Compound; Space group; Case; Method; E_surf [J m⁻²]
La3Pt3Bi4; I-43d; (110) surface, ending in half a plane of Bi over LaPt; r2SCAN+rVV10; 1.0